Crystal	Space group	Theory	ΔE_mix vs. P3 InGa₄AlN₆ and P3 InGa₄AlAs₆ [meV atom⁻¹]
InGa4AlAs5N	P3	r2SCAN meta-GGA	92.16